Computed values

PBEsol gives orthorhombic Co4Pt (Immm) (in the unit cell of Co4Ni) a lowest zone-center optical phonon frequency (negative if imaginary) of 114.3 1/cm.
r2SCAN gives rhombohedral HgPbCl6 (R-3) a lowest zone-center optical phonon frequency (negative if imaginary) of 42.07 1/cm.
r2SCAN+rVV10 predicts that trigonal PbAl2Si2O8 (P-3) has a heat of formation of -2.9 eV per atom.
vdW-DF3-opt2 predicts that tetragonal Sc2RuNi (P4/mmm) has a volume per atom of 16 Å³/atom.
HISS+SOC gives triclinic Zr2S4Br3Cl (P1) a calculated electronic band gap of 2.7 eV.
r2SCAN predicts that tetragonal LaRh2Pd4 (I4/mmm) has a heat of formation of -0.4 eV per atom.
SevenNet-l3i5 (machine-learned potential) predicts that tetragonal LiNa2CuO2 (I4/mmm) (remark: without LO-TO splitting) has a highest phonon wavenumber at q = 0 (without LO–TO splitting) of 814 1/cm.
N12-SX gives monoclinic PbSnSSe (C2/m) a calculated electronic band gap of 0.4 eV.
PBEsol predicts that tetragonal ZrPtCu2 (P4/mmm) has a density of electronic states g(E) within roughly 0.2 eV on either side of the Fermi level of 1.093 states/eV per atom.
DD-RSH-CAM predicts that MgZn7S8 (P3m1) has a calculated electronic band gap of 4.2 eV.
LDA gives trigonal In4NP2Bi (P3m1) a volume per atom of 25 Å³/atom.
HSE06+D3 predicts that rhombohedral magnesium gallium selenide (R-3m) (in the unit cell of MgAl2Se4) has a lowest zone-center optical phonon frequency (negative if imaginary) of 32.78 1/cm.
PBEsol gives rhombohedral PbHg2ZnS4 (R3m) (remark: without LO-TO splitting) a highest phonon wavenumber at q = 0 (without LO–TO splitting) of 304 1/cm.
PBEsol predicts that orthorhombic Ag2IrCuAl2 (F222) has a density of electronic states g(E) within roughly 0.2 eV on either side of the Fermi level of 0.285 states/eV per atom, an isotropically averaged Drude plasma energy of 4.959 eV and a product of resistivity and electron mean free path, averaged over directions of 15.30 10⁻¹⁶ Ω m².
r2SCAN+D3(BJ) gives monoclinic In3AlS6 (Cm) (sheared by +2.4% between the [100] and [010] axes) (remark: without LO-TO splitting) a highest phonon wavenumber at q = 0 (without LO–TO splitting) of 544 1/cm.
PET-OMat-S (machine-learned potential) predicts that rhombohedral Hf2NiSn3 (R-3m) has a Hill shear modulus of 36.80 GPa, an E_VRH of 98.17 GPa, an elastic constant C11 of 131.2 GPa, an elastic constant C12 of 78.15 GPa, an elastic constant C13 of 62.29 GPa and an elastic constant C33 of 238.3 GPa.
HSE06 gives titanium(IV) oxide(B) (C2/m) a calculated electronic band gap of 4.4 eV. Measurements on it find a band gap of 3.0 eV (TiO2 (B), n-type).
LDA predicts that tetragonal HgPbS2 (P-4m2) (remark: without LO-TO splitting) has a highest phonon wavenumber at q = 0 (without LO–TO splitting) of 258 1/cm.
HSE06 gives orthorhombic palladium diantimonide (Pnnm) a density of electronic states g(E) within roughly 0.2 eV on either side of the Fermi level of 0.320 states/eV per atom.
MACE-MPA-0 (machine-learned potential) gives cubic CaAg5 (F-43m) a heat of formation of -0.2 eV per atom.
PET-OMAD-S (machine-learned potential) gives rhombohedral Li4ZnN2 (R-3m) an elastic constant C44 of 42.12 GPa, a ν_VRH of 0.221, a polycrystalline P-wave velocity of 6.772 km/s, a transverse wave speed cT in a polycrystalline solid of 4.051 km/s and a Debye temperature from elastic constants of 616.9 K.
PBEsol gives monoclinic SrZrSi2O7 (C2) (+2% equibiaxial strain in (001), other strain components zero) (remark: without LO-TO splitting) a highest phonon wavenumber at q = 0 (without LO–TO splitting) of 922 1/cm.
r2SCAN gives rhombohedral CsClF6 (R-3m) (uniaxial strain ∥ [11-20]: +2%, transverse dimensions constant) a nearest-neighbor distance averaged over all atoms of 1.977 Å, a shortest Cl–X distance (X in the first shell) of 1.796 Å and a longest Cl bond length in the first coordination shell of 1.798 Å.
HSE06 gives tetragonal CaCu3Ge (P4mm) (remark: without LO-TO splitting) a highest phonon wavenumber at q = 0 (without LO–TO splitting) of 276 1/cm.